Task: estimate the HSE result for BaO4Sr3 [No. 221].
Answer: calculated least direct gap 3.93 eV and calculated band gap with spin-orbit coupling 3.81 eV

Q: What does HSE give for Br10OsPr6 [No. 2] (remark: 4f levels left out)?
A: The calculated least direct gap is 0.56 eV.

Q: What does HSE give for TlRe2O8 [P-1]?
A: The calculated least direct gap is 3.32 eV and the calculated band gap with spin-orbit coupling is 3.24 eV.

Task: estimate the HSE result for CuLiS4Sb2 [No. 6].
Answer: calculated least direct gap 1.30 eV and calculated band gap with spin-orbit coupling 1.19 eV

Task: estimate the HSE result for MoFe3Al2 [P-3m1].
Answer: calculated least direct gap 1.56 eV and calculated band gap with spin-orbit coupling 1.24 eV

Q: What does HSE give for chalcopyrite-type BeP2Si?
A: The calculated least direct gap is 1.85 eV, the density is 2.48 g/cm³ and the energy above competing phases is -148 meV/atom.

Task: estimate the HSE result for F8NbNi [No. 13].
Answer: calculated least direct gap 2.25 eV and calculated band gap with spin-orbit coupling 2.23 eV

Q: What does HSE give for N3PSi [No. 9]?
A: The calculated least direct gap is 5.84 eV.